Within r2SCAN+rVV10, the Mg(101̄1)/MgB₇(010) interface is found to have a minimum distance across the interface d_min of 2.21 Å and an interfacial dipole energy of 0.530 eV. Within r2SCAN+rVV10, the Ti₃AlN(110)/NdGa₂(101̄1) interface, coincidence cell 2 is found to have a work of separation per unit area of 2.88 J/m^2, a minimum distance across the interface d_min of 2.66 Å and a work function of Ti₃AlN minus that of NdGa₂ of -0.467 eV.